Simulation summary

At the r²SCAN ΔSCF on r²SCAN+rVV10 geometries level, a surface Co atom (bonded to 9 Co, and to Ge of the adsorbate; level with the adsorbate-free surface's top heavy atom) beside the adsorbed product of the step GeH4 → GeH3* + H* on pristine Co(0001) (surface coverage 1.19 nm⁻²) (remark: its lab check passed, but had no case like this; the product may have lower forms; about the mean of a spin-split line) shows a core-level Co 2p3/2 binding-energy shift (relative to the substrate's own line) of -0.09 eV, an initial-state part of the Co 2p3/2 shift (relative to the substrate's own line) of -0.09 eV and a final-state (screening) part of the Co 2p3/2 shift (relative to the substrate's own line) of 0.00 eV.